compound & space group & system & method & result \\
\hline
Ta₂NbAsSb₂ & Amm2, orthorhombic & - & DFT-PBEsol & average DOS within approximately ±0.2 eV of the Fermi level 0.196 states/eV per atom; G_VRH 87.04 GPa; Hill Young's modulus EH 219.2 GPa; polycrystalline Poisson's ratio ν (Hill average) 0.259; vL (polycrystal) 4.930 km/s; vt (polycrystal) 2.810 km/s \\
IrPt₃ & P4/mmm, tetragonal & - & SCAN+rVV10 & average DOS within approximately ±0.2 eV of the Fermi level 1.366 states/eV per atom \\
Zn₄Si & I4/m, tetragonal & - & DFT-PBEsol & average DOS within approximately ±0.2 eV of the Fermi level 0.292 states/eV per atom; ħω_p (directional average) 10.13 eV; bare in-plane plasma frequency ωp,ab 10.03 eV; unscreened plasma frequency along c 10.33 eV; (ρλ)_avg over directions 6.944 10⁻¹⁶ Ω m²; basal-plane resistivity scaling figure of merit (ρ0λ) 7.041 10⁻¹⁶ Ω m² \\
B2 RhGa & - & - & r²SCAN+SOC & average DOS within approximately ±0.2 eV of the Fermi level 0.393 states/eV per atom \\
V4WRu & Cmmm & - & DFT-PBEsol & average DOS within approximately ±0.2 eV of the Fermi level 0.500 states/eV per atom \\
SiPdGe & P-62m, hexagonal & - & HISS & average DOS within approximately ±0.2 eV of the Fermi level 0.393 states/eV per atom \\
FeMnO₃ & R-3, rhombohedral & - & DFT-HSE06 & average DOS within approximately ±0.2 eV of the Fermi level 0.170 states/eV per atom; spin polarisation near the Fermi level -100 %; largest single-site spin moment (m_max) 3.992 μB \\
Pd4S & P-421c & +1.2% uniaxial strain along [100] & AM05 & average DOS within approximately ±0.2 eV of the Fermi level 0.537 states/eV per atom \\